Computed values

r2SCAN run on Fe2 Ir1 (Cmcm, #63) finished: heat of formation = -0.16 eV per atom
r2SCAN run on YNiP2 (Pnma), no spin finished: heat of formation = -1.08 eV per atom
HSE06 run on Ba2 Br1 P7 (P21/m, #11) finished: computed bandgap energy = 2.30 eV
the RPA on the bulk modulus (on r2SCAN's orbitals) run on Ba1 Pt1 Si1 (P213, #198) finished: RPA bulk modulus = 83.1 GPa
PBEsol run on Be5 Nb1 Rh6 (Immm, #71), compare: mixture finished: PBEsol equilibrium volume = 11.45 A^3/atom, formation energy calculated with the PBEsol functional = -0.614 eV per atom
r2SCAN run on Al1 Ta1 V1 (Imma, #74) finished: max. atomic moment = 0.60 Bohr magnetons, magnetization = 0.00 T, abs((N_↑ − N_↓)/(N_↑ + N_↓)) at EF = 0.00 %, magnetic energy difference ΔE = E_other − EFM (lowest-energy other order) = -5 meV per magnetic atom
r2SCAN run on dinickel germanide (Pnma, #62), (210) surface plane, no spin finished: vacuum work function = 4.87 eV
r2SCAN+rVV10 run on Zn5TeSe4 (I-4), (120) surface finished: surface energy per unit area = 0.52 J m⁻²
r2SCAN run on Ca2 Ga1 Ge1 N1 (P21/m, #11), (301) surface plane finished: vacuum work function = 2.85 eV
r2SCAN run on Al1 Ge1 O3 (P-31m, #162) finished: computed minimum direct energy gap = 4.10 eV
r2SCAN run on Ba1 Cu4 S4 (I4/m, #87) finished: calculated density = 5.09 g/cm³, E_hull (compound itself excluded from the hull) = 14 meV atom⁻¹, cohesive energy Ec = 4.03 eV per atom, DOS at EF = 0.53 per eV per atom
G0W0 with the Bethe-Salpeter equation (from r2SCAN) run on C7H4OClF (P21/c, #14) finished: computed Eg^opt (G0W0+BSE) = 3.73 eV, lowest zero-momentum exciton energy EX (G0W0/BSE) = 3.77 eV, computed exciton binding energy included in the optical gap = 2.21 eV, binding energy of the lowest-lying singlet exciton with one-shot GW energies = 2.21 eV